Calculated properties

compound; space group; case; theory; remark; result
Ag2RhF6; #136; neutral vacancy on the F sublattice (VF), Wyckoff 4f, x = 0.27, y = 0.27, z = 0, fluorine-rich growth conditions; DFT-r2SCAN; -; "unrelaxed E_form 3.21 eV; total moment difference (final − initial) -1 Bohr magnetons"
CaPtSi; #14; neutral vacancy on the Ca sublattice (VCa), μ_Ca at the Ca-rich limit; DFT-r2SCAN; -; "unrelaxed E_form 3.13 eV; total moment difference (final − initial) 0.0 Bohr magnetons"
RuIrO4; #109; neutral vacancy on the Ru sublattice (VRu), μ_Ru at the Ru-rich limit; DFT-r2SCAN; -; "unrelaxed E_form 6.17 eV; total moment difference (final − initial) 2.5 Bohr magnetons"
Y5Ge3C; #193; neutral vacancy on the Y sublattice (VY), under Y-rich growth conditions, lattice site 4d (1/3, 2/3, 0); DFT-r2SCAN; Another defect let the crystal relax to a form that is 5 meV per atom lower, so the crystal may be unstable, though in a metal so small a gain may come from the sampling of k-points; unrelaxed E_form 3.34 eV
orthorhombic barium indium oxide; -; neutral vacancy on the O sublattice (VO), 8c site (0.14, 0.05, 0.47), under O-rich conditions; DFT-r2SCAN; -; "unrelaxed E_form 3.80 eV; total moment difference (final − initial) 0.0 Bohr magnetons"
TiNb2C2; C2/c; neutral Ti vacancy, Ti-rich; DFT-r2SCAN; -; "unrelaxed E_form 5.46 eV; total moment difference (final − initial) 0.0 Bohr magnetons"
MgCdSi2P4; #82; neutral vacancy on the Mg sublattice (VMg), μ_Mg at the Mg-rich limit; DFT-r2SCAN; -; "unrelaxed E_form 4.47 eV; total moment difference (final − initial) 2 Bohr magnetons"
fcc Ir; Fm-3m; neutral Ir vacancy, Ir-rich; DFT-r2SCAN; -; "unrelaxed E_form 1.80 eV; total moment difference (final − initial) 0.0 Bohr magnetons"